Computed values

formula, space group, system, theory, formation energy [eV]
RuNiAl₆, P-6m2, "neutral Ni on the Al site (Ni_Al) (next to 7 Al, 1 Ni and 3 Ru), supercell size: 32 atoms, reference: pure elements", LDA, -1.0